| Compound | Symmetry | System | Method | Remark | a_iso(²⁷Al) [MHz] | b(²⁷Al) = (A_∥ − A_iso)/2 [MHz] |
|---|---|---|---|---|---|---|
| α-alumina | R-3c | Cl-for-O substitution neighboring a C-for-O substitution (Cl_O–C_O), charge 0, spin 1/2, about C1 symmetry, nucleus: Al with 5 O at 1.78 to 2.03 Å and 1 Cl at 2.28 Å, 4.86 Å from the atom with the most spin | HSE | the isotropic part lacks core polarization | 20.3 | 2.12 |
| w-aluminum nitride | - | Y-for-Al substitution neighboring a Ge-for-Al substitution (Y_Al–Ge_Al), charge 0, spin 1/2, about C1 symmetry, nucleus: Al with 4 N at 1.87 to 1.89 Å, 3.17 Å from the atom with the most spin | r2SCAN on HSE06 geometries | this charge is never the stable one; the isotropic part lacks core polarization | 29.8 | 2.28 |